Calculated properties

r2SCAN+rVV10 gives SrTiO3 (perovskite, 8 f.u. cell, 6 Ca in place of Sr, 6 Zr in place of Ti) (single SQS, zero stress, space group P1, pseudocubic axes with a ≤ b ≤ c) (remark: not checked against measurements; the perovskite cell's tilts and polarity may come from its cation order) a mean metal–anion–metal bridging angle between octahedra of 149.4 deg and a max(abs(α − 90°), abs(β − 90°), abs(γ − 90°)) of 1.4 deg.

DFT (LDA) predicts that the Ca5Sn4O13 member of the Ruddlesden-Popper homologous series (Cmc2_1 (No. 36), relaxed to zero stress, a ≤ b along the ideal RP parent axes) (remark: not checked against measurements) has a mean metal–anion–metal bridging angle between octahedra of 145.0 deg and a max(abs(α − 90°), abs(β − 90°), abs(γ − 90°)) of 2.0 deg.